Y4Ge3Si (Pmm2, No. 25) | DFT-r2SCAN | reflection dip wavelength λ_dip 630 nm | minimum reflectance of the dip 40 %
NaMo6Se8 (R-3) | DFT-r2SCAN | modulus of elasticity in shear 15.5 GPa | modulus of elasticity 41.6 GPa | Poisson's ratio 0.34 | mass density 6.36 g cm⁻³ | bulk modulus 41.5 GPa | elastic anisotropy (universal index) 5.7
C7H5ON (P-1, No. 2) | r2SCAN+rVV10 | distance between the nearest hydrogen and oxygen atoms 0.99 Å | distance between the nearest carbon and hydrogen atoms 1.08 Å | distance between the nearest carbon and nitrogen atoms 1.16 Å | distance between the nearest carbon and oxygen atoms 1.35 Å | first-neighbor distance r(C–C) 1.39 Å
Ba2CaCr2F14 (P2/c, No. 13) | r2SCAN+U | principal EFG component V_zz at the Ba site -10.9 ×10²¹ V/m² | asymmetry parameter of the electric field gradient at Ba 0.45 | magnitude of the Ba quadrupole coupling constant 62.1 MHz | highest Ba NQR frequency 32.1 MHz | principal EFG component V_zz at the Ca site 4.70 ×10²¹ V/m² | asymmetry parameter of the electric field gradient at Ca 0.72
kieserite-type CoSO4·H2O | r2SCAN+U | mean Bader atomic volume of cobalt 9.2 Å³ | mean Bader atomic volume of hydrogen 1.6 Å³ | mean Bader atomic volume of sulfur 3.4 Å³ | mean Bader atomic volume of oxygen 14.6 Å³
V5Fe4Ru (P4/mmm, No. 123) | DFT-r2SCAN | bare plasma frequency ω_pl 4.69 eV | √⟨v_F²⟩ 3.27 ×10⁵ m/s | resistivity–mean free path product (ρλ) 7.80 ×10⁻¹⁶ Ω m² | lowest plasma frequency ω_p 3.93 eV | maximum Drude plasma frequency 5.03 eV | ρλ product along the best axis 6.85 ×10⁻¹⁶ Ω m²
Ca2TaN3 (Cmc21, No. 36) | DFT-r2SCAN | principal EFG component V_zz at the Ca site -0.39 ×10²¹ V/m² | asymmetry parameter of the electric field gradient at Ca 0.66 | magnitude of the Ca quadrupole coupling constant 0.382 MHz | highest Ca NQR frequency 0.078 MHz | principal EFG component V_zz at the Ta site 28.7 ×10²¹ V/m² | asymmetry parameter of the electric field gradient at Ta 0.23
MnCr2Se6 (C2/m, No. 12) | r2SCAN+rVV10 | ρλ along the worst axis 36.3 ×10⁻¹⁶ Ω m² | transport spin polarization P_t 35 %
Y2Ni5B4 (C2/m) | DFT-r2SCAN | perceptual lightness L* 74 | a* value 5 | b* value 3 | C* 6
La2CoNi3As4 (P-4m2) | DFT-r2SCAN | centroid of the occupied Ni 3d PDOS (E_F = 0) -2.17 eV | As 4s orbital occupancy per atom 1.6 | centroid of the occupied As 4s PDOS (E_F = 0) -11.66 eV | As 4p orbital occupancy per atom 3.7 | centroid of the occupied As 4p PDOS (E_F = 0) -4.07 eV
HgMo6S8 (R-3) | DFT-r2SCAN | principal EFG component V_zz at the Mo site 1.54 ×10²¹ V/m² | asymmetry parameter of the electric field gradient at Mo 0.81 | magnitude of the Mo quadrupole coupling constant 0.817 MHz | highest Mo NQR frequency 0.223 MHz
MgCuAs (P63mc, No. 186) | DFT-r2SCAN | magnitude of the Cu quadrupole coupling constant 0.282 MHz | highest Cu NQR frequency 0.141 MHz | principal EFG component V_zz at the As site 3.28 ×10²¹ V/m² | asymmetry parameter of the electric field gradient at As 0.00 | magnitude of the As quadrupole coupling constant 24.7 MHz | highest As NQR frequency 12.3 MHz
PtAg5Au4 (P4/mmm) | DFT-r2SCAN | DOS at E_F with SOC 0.29 per eV per atom
K2NaTlBr4 (P2/m) | DFT-HSE06 | calculated direct band gap 4.53 eV | calculated SOC-corrected band gap 4.19 eV | calculated smallest same-k valence-to-conduction gap with SOC 4.31 eV
Ta9VO25 (I-4, No. 82) | DFT-r2SCAN | elastic constant C16 -66.6 GPa
V8Ga (Fmmm, No. 69) | DFT-r2SCAN | interband imaginary permittivity ε″ at 3 eV 25 | interband imaginary permittivity ε″ at 5 eV 8.1
Ca2CuZn3Ga4 (P-4m2, No. 115) | DFT-r2SCAN | ΔE_f -0.37 eV per atom
LiAgF2 (C2/m) | DFT-r2SCAN | ΔE_f -2.14 eV per atom
NiAs-type BeTe (P63/mmc, No. 194) | DFT-r2SCAN | small-sphere absorption in water over the 400–700 nm range 6.6 μm²/μm³ | small-sphere absorption in water over the 700–1350 nm range 0.34 μm²/μm³
CsCdAs (P4/nmm) | r2SCAN+rVV10 | conduction-band effective mass 0.25 mₑ
Ca2Mg3Ag4 (Cmce, No. 64) | DFT-r2SCAN | ρλ along the worst axis 17.6 ×10⁻¹⁶ Ω m²
rokühnite (FeCl2·2H2O) | r2SCAN+U+rVV10 | Cl 3p orbital occupancy per atom 5.6 | occupied Cl 3p band center relative to the valence band maximum -2.69 eV
Ra2Te3 (P-1, No. 2) | r2SCAN+rVV10 | ΔE_hull 65 meV/atom | cohesive energy 3.72 eV per atom | mass density 6.25 g cm⁻³ | SOC-corrected formation energy -1.546 eV per atom
SrCa2SnN (P4/mmm, No. 123) | r2SCAN+rVV10 | small-sphere absorption in water over the 400–700 nm range 8.7 μm²/μm³ | small-sphere absorption in water over the 700–1350 nm range 18 μm²/μm³